First-principles data

Mn$_2$VAl$_3$ in P4/mmm, tetragonal; HSE06 (remark: doubtful); bulk modulus: 99 GPa
Ga6P4AsSb in P3m1; PET-OMAD-S (machine-learned potential); shear modulus (Hill average): 37.75 GPa; Young's modulus (Hill average): 95.65 GPa; elastic constant C11: 119.9 GPa; elastic constant C12: 48.85 GPa; elastic constant C13: 32.16 GPa; elastic constant C33: 149.8 GPa
Zn$_2$Hg$_2$SSe$_2$Te in Pmm2, orthorhombic; r²SCAN; mean distance from Zn to its 4 nearest neighbours: 2.494 Å
TaWMo$_2$ in C2/m, monoclinic; r²SCAN; lattice constant a: 5.530 Å; lattice constant b: 8.971 Å; lattice constant c: 2.775 Å; density: 14.27 g/cm³; mean distance to the nearest neighbour: 2.751 Å; β of the conventional cell: 109.8 °
CaNiAgSi$_2$ in I$\bar{4}$m2, tetragonal; HSE06; lowest optical phonon at the zone centre (negative if imaginary): 109.0 cm⁻¹
orthorhombic lead fluoride; HSE06; computed band gap: 5.56 eV [expt.: PbF2 (phase not stated): band gap = 5.8 eV (300 K)]
magnesium cyanamide in R$\bar{3}$m, rhombohedral, under an applied pressure of 8 GPa; PBEsol; volume: 10.1 Å³ per atom
Ca$_2$LaNbO$_6$ in R3, rhombohedral, (0001) in-plane biaxial strain of -2%; r2SCAN+rVV10; computed band gap: 4.21 eV
NbAl3 in Pm-3m; r²SCAN; bulk modulus: 134 GPa
B$_4$P$_2$AsSb in P$\bar{4}$m2, tetragonal; mBJ; hole mass (harmonic mean over directions): 0.285 m_e
Li2AuCuTe2 in P-6m2; HSE06; density of states within about 0.2 eV of the Fermi level: 0.011 states/eV per atom
MnRuZn$_4$ in P4/mmm, tetragonal; HSEsol (remark: doubtful: it relaxed to a cell whose proportions differ from the given one's by over 8%); volume: 14.2 Å³ per atom
MgFeF$_6$ in R$\bar{3}$, rhombohedral, +2.4% biaxial strain parallel to (0001), zero out-of-plane strain; r²SCAN; lowest optical phonon at the zone centre (negative if imaginary): -660.5 cm⁻¹
Zr$_4$N$_3$ in I4/mmm, tetragonal; MS2; density of states within about 0.2 eV of the Fermi level: 0.483 states/eV per atom
K2NaLiCu4Se4 in C2/m; MACE-MPA-0 (machine-learned potential); elastic Debye temperature: 232.8 K
VMo in Pm$\bar{3}$m, cubic; PBEsol; electron-phonon coupling constant λ: 0.304; electrons' mean free path at 300 K: 12.27 nm
Ta$_2$NbMo$_3$ in P4/mmm, tetragonal; HSE06; volume: 16.5 Å³ per atom
Mg2Cd2HgTe5 in Imm2; r²SCAN (remark: without LO-TO splitting); top optical phonon: 252 cm⁻¹
YTi2AlC in P4/mmm; PBEsol; energy of formation: -0.44 eV per atom
Mg$_2$Cd$_3$S$_5$ in R3m, rhombohedral, under an applied pressure of 0.5 GPa; PBEsol; volume: 23.6 Å³ per atom
NbZr$_2$ in P6/mmm, hexagonal; HSE06 (remark: without LO-TO splitting); top optical phonon: 171 cm⁻¹
Mg2Co3Ga in R-3m; AM05; density of states within about 0.2 eV of the Fermi level: 0.940 states/eV per atom; spin polarisation near the Fermi level: -54.69 %; largest spin moment on one atom: 1.320 μB
Ti$_3$SnC in Pm$\bar{3}$m, cubic; rSCAN; volume: 15.1 Å³ per atom
BaCa in R$\bar{3}$m, rhombohedral; HSE06; density of states within about 0.2 eV of the Fermi level: 1.138 states/eV per atom; mean Fermi velocity: 2.899 10⁵ m/s
KAu3S2 in P-3m1; MS1; volume: 27.9 Å³ per atom
YSc$_2$AlN$_4$ in R3m, rhombohedral; PBEsol (remark: without LO-TO splitting); top optical phonon: 664 cm⁻¹
Sc$_2$HfIn$_3$ in P4/mmm, tetragonal; LDA; density of states within about 0.2 eV of the Fermi level: 0.938 states/eV per atom
ScAg3As2O8 in C2/m, +2% uniaxial strain along [010]; MACE-MPA-0 (machine-learned potential); volume: 14.3 Å³ per atom
Ti$_2$CoN in Cmcm, orthorhombic; SevenNet-l3i5 (machine-learned potential); volume: 11.3 Å³ per atom
MgCdZn$_2$ in Cmmm, orthorhombic; BEEF-vdW (remark: doubtful); mean Fermi velocity: 11.13 10⁵ m/s
In$_2$TeSe in R3m, rhombohedral; rev-vdW-DF2 (remark: without LO-TO splitting); top optical phonon: 202 cm⁻¹
CdInPSe in R3m, rhombohedral, with the lattice vectors of CdInPS; r2SCAN+D3(BJ); computed smallest direct gap: 1.184 eV